DFT results

Formula; Space group; Theory; Result; measured
Li6MnFe2O6; #12; r²SCAN+U shifted to the HSE06 gap; "refractive index at long wavelengths 1.87; electronic permittivity 3.48; refractive index at 589 nm 1.91; birefringence at long wavelengths 0.022; birefringence at 589 nm 0.024; Abbe number 30"; -
CsSc5S8; C2/m; r²SCAN shifted to the HSE06 gap; "refractive index at long wavelengths 2.44; electronic permittivity 5.98; refractive index at 589 nm 2.63; birefringence at long wavelengths 0.117; birefringence at 589 nm 0.159; onset of direct absorption at 1 per μm 2.97 eV"; -
Cs3TlIn2Br6; C2/m; r²SCAN+rVV10 shifted to the HSE06 gap; "refractive index at long wavelengths 1.90; electronic permittivity 3.62; refractive index at 589 nm 1.97; birefringence at long wavelengths 0.023; birefringence at 589 nm 0.023; Abbe number 17"; -
Fr2KLaBr6; Fm-3m; r²SCAN+rVV10 shifted to the HSE06 gap; "refractive index at long wavelengths 1.72; electronic permittivity 2.94; refractive index at 589 nm 1.75; Abbe number 31; onset of direct absorption at 1 per μm 5.39 eV; computed onset above band gap 0.09 eV"; -
α-PdCl2; #58; r²SCAN+rVV10 shifted to the HSE06 gap; "refractive index at long wavelengths 2.20; electronic permittivity 4.84; refractive index at 589 nm 2.35; birefringence at long wavelengths 0.530; birefringence at 589 nm 0.611; onset of direct absorption at 1 per μm 2.84 eV"; refractive index = 2.17 (PdCl2 type, at 589 nm, middle principal value)
C14H12Br2CoO6; #15; r²SCAN+rVV10 shifted to the HSE06 gap; "refractive index at long wavelengths 1.82; electronic permittivity 3.32; refractive index at 589 nm 1.89; birefringence at long wavelengths 0.323; birefringence at 589 nm 0.369; Abbe number 14"; -
C4H7Cl3O; #14; r²SCAN+rVV10 shifted to the HSE06 gap; "refractive index at long wavelengths 1.61; electronic permittivity 2.58; refractive index at 589 nm 1.62; birefringence at long wavelengths 0.162; birefringence at 589 nm 0.172; Abbe number 57"; -
LaTbNBr3; #12; r²SCAN+rVV10 shifted to the HSE06 gap; "refractive index at long wavelengths 2.07; electronic permittivity 4.30; refractive index at 589 nm 2.14; birefringence at long wavelengths 0.064; birefringence at 589 nm 0.080; Abbe number 21"; -
FeGaCl6; #8; r²SCAN+U+rVV10 shifted to the HSE06 gap; "refractive index at long wavelengths 1.77; electronic permittivity 3.12; refractive index at 589 nm 1.83; birefringence at long wavelengths 0.153; birefringence at 589 nm 0.193; Abbe number 15"; -
Sr2YNbO6; Fm-3m; r²SCAN shifted to the HSE06 gap; "refractive index at long wavelengths 1.99; electronic permittivity 3.98; refractive index at 589 nm 2.04; Abbe number 31; onset of direct absorption at 1 per μm 4.86 eV; computed onset above band gap 0.33 eV"; -
FrH2I; Pmmn; r²SCAN shifted to the HSE06 gap + spin-orbit coupling; "refractive index at long wavelengths 1.72; electronic permittivity 2.97; refractive index at 589 nm 1.76; birefringence at long wavelengths 0.044; birefringence at 589 nm 0.049; Abbe number 27"; -
YVRh2Sb2; #31; r²SCAN shifted to the HSE06 gap; "refractive index at long wavelengths 4.23; electronic permittivity 17.9; refractive index at 589 nm 5.42; birefringence at long wavelengths 0.045; birefringence at 589 nm 0.342; onset of direct absorption at 1 per μm 1.51 eV"; -
BaPuO2(TeO3)2; #12; r²SCAN+rVV10 shifted to the HSE06 gap; "refractive index at long wavelengths 2.01; electronic permittivity 4.03; refractive index at 589 nm 2.07; birefringence at long wavelengths 0.183; birefringence at 589 nm 0.181; Abbe number 18"; -
CuInCl4; I-4; r²SCAN+rVV10 shifted to the HSE06 gap; "refractive index at long wavelengths 1.84; electronic permittivity 3.40; refractive index at 589 nm 1.90; birefringence at long wavelengths 0.036; birefringence at 589 nm 0.050; Abbe number 17"; -
FrCrF4; #189; r²SCAN+U shifted to the HSE06 gap; "refractive index at long wavelengths 1.55; electronic permittivity 2.39; refractive index at 589 nm 1.56; birefringence at long wavelengths 0.009; birefringence at 589 nm 0.010; Abbe number 71"; -
CuScOS; P4/nmm; r²SCAN shifted to the HSE06 gap; "refractive index at long wavelengths 2.67; electronic permittivity 7.14; refractive index at 589 nm 2.88; birefringence at long wavelengths 0.064; birefringence at 589 nm 0.082; onset of direct absorption at 1 per μm 2.70 eV"; -
TlUBr5; #15; r²SCAN+U shifted to the HSE06 gap; "refractive index at long wavelengths 1.88; electronic permittivity 3.53; refractive index at 589 nm 1.94; birefringence at long wavelengths 0.092; birefringence at 589 nm 0.110; Abbe number 20"; -
In2VBr6; R3; r²SCAN+U+rVV10 shifted to the HSE06 gap; "refractive index at long wavelengths 1.99; electronic permittivity 3.98; refractive index at 589 nm 2.11; birefringence at long wavelengths 0.038; birefringence at 589 nm 0.016; onset of direct absorption at 1 per μm 2.68 eV"; -
AgCu3In4Te8; #1; r²SCAN+rVV10 shifted to the HSE06 gap; "refractive index at long wavelengths 3.17; electronic permittivity 10.1; refractive index at 589 nm 3.96; birefringence at long wavelengths 0.058; birefringence at 589 nm 0.056; onset of direct absorption at 1 per μm 1.03 eV"; -
K3UO2F5; I41/a; r²SCAN shifted to the HSE06 gap; "refractive index at long wavelengths 1.54; electronic permittivity 2.37; refractive index at 589 nm 1.55; birefringence at long wavelengths 0.060; birefringence at 589 nm 0.060; Abbe number 58"; -
KCrAs2OSe6; #5; r²SCAN+rVV10 shifted to the HSE06 gap; "refractive index at long wavelengths 2.57; electronic permittivity 6.61; refractive index at 589 nm 3.10; birefringence at long wavelengths 0.240; birefringence at 589 nm 0.458; onset of direct absorption at 1 per μm 2.05 eV"; -
CsNaSeF6; P312; r²SCAN shifted to the HSE06 gap; "refractive index at long wavelengths 1.52; electronic permittivity 2.33; refractive index at 589 nm 1.55; birefringence at long wavelengths 0.001; birefringence at 589 nm 0.000; Abbe number 32"; -
Cs2U2S5; #64; r²SCAN+rVV10 shifted to the HSE06 gap; "refractive index at long wavelengths 2.48; electronic permittivity 6.13; refractive index at 589 nm 2.99; birefringence at long wavelengths 0.338; birefringence at 589 nm 0.889; onset of direct absorption at 1 per μm 2.11 eV"; -
Ba11InSb9; Iba2; r²SCAN+rVV10 shifted to the HSE06 gap; "refractive index at long wavelengths 3.27; electronic permittivity 10.7; refractive index at 589 nm 3.91; birefringence at long wavelengths 0.074; birefringence at 589 nm 0.431; onset of direct absorption at 1 per μm 1.40 eV"; -
K2ZnGeF6; #148; r²SCAN shifted to the HSE06 gap; "refractive index at long wavelengths 1.61; electronic permittivity 2.60; refractive index at 589 nm 1.64; birefringence at long wavelengths 0.004; birefringence at 589 nm 0.003; Abbe number 33"; -
Ba3MgSb2O9; #164; r²SCAN shifted to the HSE06 gap; "refractive index at long wavelengths 1.98; electronic permittivity 3.93; refractive index at 589 nm 2.04; birefringence at long wavelengths 0.015; birefringence at 589 nm 0.023; onset of direct absorption at 1 per μm 2.92 eV"; -
Zr(HPO3)2; #164; r²SCAN+rVV10 shifted to the HSE06 gap; "refractive index at long wavelengths 1.70; electronic permittivity 2.90; refractive index at 589 nm 1.72; birefringence at long wavelengths 0.066; birefringence at 589 nm 0.070; Abbe number 49"; -
C16H14CdO7; #2; r²SCAN+rVV10 shifted to the HSE06 gap; "refractive index at long wavelengths 1.83; electronic permittivity 3.36; refractive index at 589 nm 1.90; birefringence at long wavelengths 0.335; birefringence at 589 nm 0.421; Abbe number 16"; -
TlZn4Sb3O12; #146; r²SCAN shifted to the HSE06 gap; "refractive index at long wavelengths 1.98; electronic permittivity 3.94; refractive index at 589 nm 2.04; birefringence at long wavelengths 0.004; birefringence at 589 nm 0.004; Abbe number 25"; -
marcasite FeTe2; Pnnm; r²SCAN shifted to the HSE06 gap; "refractive index at long wavelengths 4.11; electronic permittivity 16.9; refractive index at 589 nm 5.07; birefringence at long wavelengths 0.528; birefringence at 589 nm 0.674; onset of direct absorption at 1 per μm 1.74 eV"; -
Ag3In3SnS8; #166; r²SCAN shifted to the HSE06 gap; "refractive index at long wavelengths 2.83; electronic permittivity 8.04; refractive index at 589 nm 3.03; birefringence at long wavelengths 0.003; birefringence at 589 nm 0.034; onset of direct absorption at 1 per μm 1.14 eV"; -
Na2Tl2B10O17; C2/c; r²SCAN shifted to the HSE06 gap + spin-orbit coupling; "refractive index at long wavelengths 1.65; electronic permittivity 2.72; refractive index at 589 nm 1.67; birefringence at long wavelengths 0.061; birefringence at 589 nm 0.062; Abbe number 44"; -